Computed values

Fe1 Mn1 [P4/nmm, No. 129], under biaxial strain of +1.5% in the (001) plane; GGA-PBEsol; cell volume per atom 11 Å³ per atom
K1 O6 Ti2 Y1 [Amm2, No. 38], constrained to the KYHf₂O₆ lattice; HSEsol; calculated band-gap energy 3.8 eV
Al2 La1 P1 [P6₂22, No. 180]; PET-OMat-S (machine-learned potential); cell volume per atom 22 Å³ per atom
fcc Al; revPBE; bulk modulus B 77 GPa; vs experiment: bulk modulus 70 GPa